{"formula": "gas-phase ion-pair formation e⁻ + Mo(NtBu)2Cl2 → Mo(NtBu)Cl2⁻ + NtBu⁺ (rearranged) + e⁻", "xc": "B2GP-PLYP-D3(BJ)//ωB97X-D3(BJ)", "remark": "not checked against measurements; a ground state's spin is unsure", "thermochemical threshold energy at 0 K [eV]": 9.60}
{"formula": "Ru(PF3) adsorbed on Ru(0001) precovered with 9.8 O per nm²", "case": "1.02 nm² cell", "xc": "rev-vdW-DF2", "remark": "this method missed its lab check on clean surfaces; a bond is so stretched that an adsorbate may be little more than its pieces; a ligand is bound by another atom than usual", "change in adsorption energy from the clean surface (positive if weaker) [eV]": 0.95}
{"formula": "breaking of the silicon-silicon bond in Si(OH)3-SiH3 (a molecular model of silicon) by HF under aqueous conditions", "case": "3 further explicit waters, etchant at 1 mol/L, associative path", "xc": "B3LYP-D4/C-PCM", "remark": "this method missed its lab check", "Gibbs energy rise at 25 °C (between the two points that set ωB97M-V's barrier) [kJ/mol]": 90.8}
{"formula": "single Ca atom on defective monolayer h-BN (free-standing, 4-atom vacancy: one N and its three first neighbours)", "xc": "rev-vdW-DF2 on r2SCAN+rVV10 geometries", "remark": "the same calculation in r2SCAN+rVV10 missed its lab check", "binding energy (at its deepest site, against the free atom, positive if bound) [eV]": 7.98, "energy relative to an adatom on the pristine sheet (at its deepest site) [eV]": -7.77}
{"formula": "H3O⁺-assisted Si–O bond cleavage by HF in the low-k organosilicate cluster model Si(CH3)2(OH)-OH in aqueous solution", "case": "3 further explicit waters, etchant at 1 mol/L, its parts already together, direct path with no adduct", "xc": "DLPNO-CCSD(T)/CBS//B3LYP-D4 plus ωB97M-V/SMD solvation", "remark": "this method missed its lab check", "Gibbs energy of the reactant complex relative to the separated reactants (25 °C) [kJ/mol]": 10.3, "Gibbs energy of the transition state relative to the separated reactants (Si-F forms, Si-O breaks and 3 H transfers, 25 °C) [kJ/mol]": 64.8, "Gibbs energy of the product complex relative to the separated reactants (25 °C) [kJ/mol]": -18.4}
{"formula": "Rh(acac)(CO)2 adsorbed on Rh(111) precovered with 10.2 O per nm²", "case": "1.57 nm² cell, acac: acetylacetonate", "xc": "rev-vdW-DF2", "longest C-C bond length within the adsorbate [Å]": 1.50, "Rh-O bond length within the adsorbate [Å]": 2.03, "longest C-O bond length within the adsorbate [Å]": 1.29, "Rh-C bond length within the adsorbate [Å]": 1.86}
{"formula": "stepped Ir(211) with one top-plane Ir atom replaced by Cu", "xc": "rev-vdW-DF2", "remark": "this method missed its lab check on pure metals", "substitution energy (Cu taken from solid Cu, Ir returned to solid Ir) [eV]": -0.50, "segregation energy (from the like site 4.6 Å deep, negative if this site is favored) [eV]": -1.09}
{"formula": "5-layer stack of MoS2 in AbA BcB CaC BcB CbC stacking", "case": "sites lettered from the bottom, anions in capitals", "xc": "optB86b-vdW", "remark": "not checked against measurements", "spacing between the facing atomic planes of layers 1 and 2 (from the bottom) [Å]": 3.035, "spacing between the facing atomic planes of layers 2 and 3 (from the bottom) [Å]": 3.034, "spacing between the facing atomic planes of layers 3 and 4 (from the bottom) [Å]": 3.035, "spacing between the facing atomic planes of layers 4 and 5 (from the bottom) [Å]": 3.060}